## manganese iron silicide (MnFe2Si) in #225
DFT-LDA results
lowest optical-branch frequency at the BZ center (negative for an imaginary mode): 265.7 cm^-1

## Cd4SSe3 in #31, pressure: 3 GPa
Stillinger-Weber (force field) results
lowest optical-branch frequency at the BZ center (negative for an imaginary mode): 78.07 cm^-1

## MgPb3Ga4O10 in P1
CAM-B3LYP results
computed Eg (direct): 7.078 eV

## cesium nitrate in #155
DFT-LDA results
E_form: -1.33 eV/atom
expt.: CsNO3 (P31): formation enthalpy -506 kJ/mol, or -1.05 eV/atom (298 K)

## silver scandium selenide (AgScSe2) in #122
r2SCAN meta-GGA results
remark: without LO-TO splitting
maximum zone-center phonon frequency (no LO-TO splitting): 281 cm^-1

## Zr2GeSnO8 in I-4
DD-RSH-CAM results
computed E_gap: 6.62 eV

## tantalum gallium carbide (Ta2GaC) in #160
PET-OMAD-S (machine-learned potential) results
E_form: -0.57 eV/atom

## kesterite-type copper zinc germanium selenide
r2SCAN meta-GGA results
lowest optical-branch frequency at the BZ center (negative for an imaginary mode): 62.35 cm^-1

## Al3BP4 in P-4m2
DD-RSH-CAM results
computed Eg (direct): 1.866 eV

## lead tin fluoride (Pb2SnF8) in #12
DFT (PBEsol) results
E_form: -2.43 eV/atom

## intermetallic Zr2Hf3Ir in #166
r2SCAN meta-GGA results
ab-plane electron-phonon resistivity at 300 K: 62.16 μΩ cm
e-ph resistivity at 300 K (I ∥ c): 39.47 μΩ cm
electron-phonon coupling parameter: 0.543
mean free path of electrons at 300 K: 2.919 nm

## yttrium palladium silicide (YPd6Si) in #123
MACE-MPA-0 (machine-learned potential) results
atomic volume: 16.2 Å³/atom